- hydroxylated m-ZrO2(-111) with 2.3 terminal OH, 2.3 bridging OH and 2.3 H2O per nm², surface Zr atom (bonded to 6 O, and to N of the adsorbate; 1.9 Å below the adsorbate-free surface's top heavy atom) beside the adsorbed product of the step O-H* + Hf(NEtMe)4 → O-Hf(NEtMe)3* + HNEtMe, 0.75 nm⁻² coverage: r²SCAN ΔSCF on r²SCAN+rVV10 geometries (remark: its lab check passed, but had no case like this; its calibration, in a metal, may not carry over; the product may have lower forms; less sure for a transition metal in a compound) Zr 3d5/2 BE (vs. E_vac of the adsorbate-free surface, one-point calibration to experiment) 186.20 eV